First-principles data

compound, space group, case, observed, method, remark, ionization potential (IP) [eV]
gallite (copper gallium sulfide), -, "(110)-oriented surface, thickness t = 3.8 Å", -, DFT-PBE, -, 5.8
chalcopyrite copper aluminum ditelluride, -, "(110)-oriented surface, thickness t = 8.5 Å", -, DFT-PBEsol, -, 5.1
MoSe2, -, sheet, -, HSE06@PBE, -, 5.4
Ga2BAsSb2, #44, "(100)-oriented surface, thickness t = 7.9 Å", -, PBE+D3(BJ), -, 4.4
cesium hexafluorogermanate, #225, "(110)-oriented surface, thickness t = 6.5 Å", -, PBE0@PBE, -, 10.2
1T-hafnium disulfide, #164, "isolated sheet, thickness 1 layer", -, r2SCAN+rVV10, -, 6.7
In2Ga4SeS5, #8, "isolated sheet, thickness 1 layer", -, PBE0@PBE, doubtful, 6.9
gallium nitride, -, "(110)-oriented film, approx. thickness 11 Å, Al instead of the outermost Ga", -, PBE+D4, -, 5.4
wurtzite aluminum nitride, -, "(11-20)-oriented surface, thickness t = 6.3 Å", "AlN (P63mc): ionisation energy 9.5 eV (air-exposed epitaxial film, unchanged after sputter and anneal, synchrotron ARUPS)", DFT (LDA), -, 6.1
LaSeBr, #62, "(010)-oriented surface, thickness t = 4.5 Å", -, DFT-PBE, -, 6.1
PbCdSSe, #156, "(11-20)-oriented surface, thickness t = 8.1 Å", -, r2SCAN+rVV10, -, 5.6
zinc-blende tin carbide, -, "(110)-oriented surface, hydrogen-terminated film, 8.9 Å thick", -, HSE06+D3(BJ), -, 5.0
ilmenite-type zinc metastannate, #148, "(10-11)-oriented surface, thickness t = 8.9 Å", -, PBE0@PBE, -, 8.6
zinc-blende GaSb, F-43m, "(110) surface, 4.4 Å film", "ionisation energy 4.76 eV (single crystal, (110) face, photoelectric threshold)", DFT-HSE06, -, 5.2
ordered CdS0.5Se0.5, #166, "(11-20)-oriented surface, thickness t = 7.9 Å", -, DFT (LDA), -, 5.5
HfS3, P21/m, "sheet, 2 layers", -, PBE0@PBE, -, 6.8